| crystal | space group | method | result |
|---|---|---|---|
| cubic antiperovskite Ni3CuN | - | DFT-r2SCAN | Ni atomic magnetic moment μ(Ni) 0.31 Bohr magnetons; N atomic magnetic moment μ(N) 0.09 Bohr magnetons |
| monoclinic Na2CeBiS4 | P2/m | DFT-r2SCAN | Ce atomic magnetic moment μ(Ce) 1.00 Bohr magnetons |
| PbInMoF6 | P-31c | r²SCAN+U | Mo atomic magnetic moment μ(Mo) 1.76 Bohr magnetons |
| monoclinic Rb2CeInBr6 | P21/c | r²SCAN+U | Ce atomic magnetic moment μ(Ce) 1.01 Bohr magnetons |
| MgFeIr2 | P4/mmm | DFT-r2SCAN | Fe atomic magnetic moment μ(Fe) 3.41 Bohr magnetons; Ir atomic magnetic moment μ(Ir) 0.49 Bohr magnetons |
| Ti3SeBr4Cl3 | P3 | r²SCAN+U+rVV10 | Ti atomic magnetic moment μ(Ti) 0.84 Bohr magnetons |
| monoclinic CeU3Np2S6 | C2/m | DFT-r2SCAN | Ce atomic magnetic moment μ(Ce) 0.95 Bohr magnetons; Np atomic magnetic moment μ(Np) 3.68 Bohr magnetons |
| monoclinic Na2MnNpCl8 | P2/m | r²SCAN+U | Mn atomic magnetic moment μ(Mn) 4.41 Bohr magnetons; Np atomic magnetic moment μ(Np) 2.88 Bohr magnetons |